First-principles data

formula  case  method  remark  result
clean (0001) facet of Ru  tetrakis(dimethylamido)hafnium adsorbed on a full inhibitor layer of aniline (bound by aniline → C6H6N* + ½ H2; 1.9 per nm²), less one molecule per cell,, A = 1.57 nm² per cell  transition-state theory on r2SCAN+rVV10  not checked against measurements; with estimated vibrations  Arrhenius desorption activation energy of the intact molecule at 250 °C 3.16 eV; lg(A/s⁻¹) for desorption of the undissociated molecule, T = 250 °C 23.6; log10(k_des/s⁻¹) for molecular desorption at 150 °C -14.1; log10(k_des/s⁻¹) for molecular desorption at 250 °C -6.9; log10(k_des/s⁻¹) for molecular desorption at 350 °C -2.0
amorphous SiO2 with 4.1 OH/nm²  bis(ethylcyclopentadienyl)ruthenium adsorbed on a full inhibitor layer of tris(dimethylamino)(methyl)silane (bound by SiMe(NMe2)3 + H* → SiC5H15N2* + C2H7N; 1.4 per nm²), A = 1.45 nm² per cell  transition-state theory on HSE06-D3(BJ)//r2SCAN+rVV10  not checked against measurements; one patch of a glass that a learned potential made; the slab has a lower form; with estimated vibrations  Arrhenius desorption activation energy of the intact molecule at 250 °C 0.85 eV; log10(k_des/s⁻¹) for molecular desorption at 150 °C 8.1; log10(k_des/s⁻¹) for molecular desorption at 250 °C 10.1; log10(k_des/s⁻¹) for molecular desorption at 350 °C 11.4
clean (110) facet of Mo  HfCl4 adsorbed on a full inhibitor layer of pyridine (bound by pyridine → C5H4N* + ½ H2; 4.6 per nm²), less one molecule per cell,, A = 1.54 nm² per cell  transition-state theory on r2SCAN+rVV10  not checked against measurements; the inhibitors move aside, over an unknown barrier; with estimated vibrations  Arrhenius desorption activation energy of the intact molecule at 250 °C 1.38 eV; lg(A/s⁻¹) for desorption of the undissociated molecule, T = 250 °C 17.1; log10(k_des/s⁻¹) for molecular desorption at 150 °C 0.6; log10(k_des/s⁻¹) for molecular desorption at 250 °C 3.8; log10(k_des/s⁻¹) for molecular desorption at 350 °C 5.9
amorphous Si3N4 with 4.3 NH2 and 4.3 NH per 100 Å² of surface  RuO4 adsorbed on a full inhibitor layer of HCOOH (bound by HCOOH + NH2* → CHO2* + NH3; 4.3 per nm²), A = 1.16 nm² per cell  transition-state theory on rev-vdW-DF2//r2SCAN+rVV10  not checked against measurements; one patch of a glass that a learned potential made; the slab has a lower form; with estimated vibrations  Arrhenius desorption activation energy of the intact molecule at 250 °C 0.33 eV; log10(k_des/s⁻¹) for molecular desorption at 150 °C 11.5; log10(k_des/s⁻¹) for molecular desorption at 250 °C 12.2; log10(k_des/s⁻¹) for molecular desorption at 350 °C 12.7
amorphous Al2O3 with 7.2 OH/nm²  Mo(CO)6 adsorbed on a full inhibitor layer of bis(dimethylamino)dimethylsilane (bound by SiMe2(NMe2)2 + H* → SiC4H12N* + C2H7N; 1.8 per nm²), less one molecule per cell,, A = 1.11 nm² per cell  transition-state theory on ωB97M-V//r2SCAN+rVV10  not checked against measurements; one patch of a glass that a learned potential made; the slab has a lower form; with estimated vibrations  Arrhenius desorption activation energy of the intact molecule at 250 °C 0.72 eV; log10(k_des/s⁻¹) for molecular desorption at 150 °C 7.8; log10(k_des/s⁻¹) for molecular desorption at 250 °C 9.5; log10(k_des/s⁻¹) for molecular desorption at 350 °C 10.6
amorphous HfO2 with 6.7 OH/nm²  tetrakis(dimethylamido)hafnium adsorbed on a full inhibitor layer of (diethylamino)trimethylsilane (bound by SiMe3(NEt2) + H* → SiC3H9* + C4H11N; 2.5 per nm²), less one molecule per cell,, A = 1.19 nm² per cell  transition-state theory on ωB97M-V//r2SCAN+rVV10  not checked against measurements; one patch of a glass that a learned potential made; with estimated vibrations  Arrhenius desorption activation energy of the intact molecule at 250 °C 1.04 eV; log10(k_des/s⁻¹) for molecular desorption at 150 °C 6.7; log10(k_des/s⁻¹) for molecular desorption at 250 °C 9.1; log10(k_des/s⁻¹) for molecular desorption at 350 °C 10.7
clean (111) facet of Pt  tricarbonyl(trimethylenemethane)ruthenium adsorbed on a full inhibitor layer of (dimethylamino)trimethylsilane (bound by SiMe3(NMe2) → SiC5H14N* + ½ H2; 1.8 per nm²), less one molecule per cell,, A = 1.67 nm² per cell  transition-state theory on r2SCAN+rVV10  not checked against measurements; with estimated vibrations  Arrhenius desorption activation energy of the intact molecule at 250 °C 4.08 eV; lg(A/s⁻¹) for desorption of the undissociated molecule, T = 250 °C 18.9; log10(k_des/s⁻¹) for molecular desorption at 150 °C -29.7; log10(k_des/s⁻¹) for molecular desorption at 250 °C -20.4; log10(k_des/s⁻¹) for molecular desorption at 350 °C -14.1
native oxide of molybdenum, modeled as amorphous MoO3 with 4.1 OH per nm²  MoOF4 adsorbed, A = 1.46 nm² per cell  transition-state theory on r2SCAN+rVV10  not checked against measurements; one patch of a glass that a learned potential made  Arrhenius desorption activation energy of the intact molecule at 250 °C 0.96 eV; lg(A/s⁻¹) for desorption of the undissociated molecule, T = 250 °C 16.9; log10(k_des/s⁻¹) for molecular desorption at 150 °C 5.4; log10(k_des/s⁻¹) for molecular desorption at 250 °C 7.7; log10(k_des/s⁻¹) for molecular desorption at 350 °C 9.1; log10(k_des/s⁻¹) for molecular desorption at 450 °C 10.2
clean (110) facet of W  MoCl5 adsorbed on a full inhibitor layer of isopropanol (bound by iPrOH → C3H7O* + ½ H2; 4.0 per nm²), less one molecule per cell,, A = 1.48 nm² per cell  transition-state theory on r2SCAN+rVV10  not checked against measurements; with estimated vibrations  Arrhenius desorption activation energy of the intact molecule at 400 °C 5.20 eV; lg(A/s⁻¹) for desorption of the undissociated molecule, T = 400 °C 18.7; log10(k_des/s⁻¹) for molecular desorption at 250 °C -31.4; log10(k_des/s⁻¹) for molecular desorption at 400 °C -20.2; log10(k_des/s⁻¹) for molecular desorption at 550 °C -13.1
amorphous Ta2O5 with 4.7 OH per nm²  H2O adsorbed on a full inhibitor layer of acetylacetone (enol) (bound by Hacac + OH* → C5H7O2* + H2O; 3.1 per nm²), 1.27 nm² cell  transition-state theory on rev-vdW-DF2//r2SCAN+rVV10  r2SCAN+rVV10 missed its lab check on layers' densities and losses; one patch of a glass that a learned potential made; the slab has a lower form  Arrhenius desorption activation energy of the intact molecule at 250 °C 0.38 eV; log10(k_des/s⁻¹) for molecular desorption at 150 °C 10.8; log10(k_des/s⁻¹) for molecular desorption at 250 °C 11.7; log10(k_des/s⁻¹) for molecular desorption at 350 °C 12.3; log10(k_des/s⁻¹) for molecular desorption at 450 °C 12.7
bare TiN(100) slab  MoO2Cl2 adsorbed on a full inhibitor layer of pyridine (bound by pyridine → C5H4N* + ½ H2; 4.5 per nm²), A = 1.78 nm² per cell  transition-state theory on rev-vdW-DF2//r2SCAN+rVV10  not checked against measurements; the adsorbed precursor is ionized, so this holds only at about one per cell; with estimated vibrations  Arrhenius desorption activation energy of the intact molecule at 400 °C 0.77 eV; log10(k_des/s⁻¹) for molecular desorption at 250 °C 9.0; log10(k_des/s⁻¹) for molecular desorption at 400 °C 10.7; log10(k_des/s⁻¹) for molecular desorption at 550 °C 11.7
amorphous TiO2 with 4.1 OH per nm²  bis(ethylcyclopentadienyl)ruthenium adsorbed, 1.46 nm² cell  transition-state theory on r2SCAN+rVV10  not checked against measurements; one patch of a glass that a learned potential made  Arrhenius desorption activation energy of the intact molecule at 250 °C 1.14 eV; lg(A/s⁻¹) for desorption of the undissociated molecule, T = 250 °C 17.5; log10(k_des/s⁻¹) for molecular desorption at 150 °C 3.9; log10(k_des/s⁻¹) for molecular desorption at 250 °C 6.6; log10(k_des/s⁻¹) for molecular desorption at 350 °C 8.3; log10(k_des/s⁻¹) for molecular desorption at 450 °C 9.5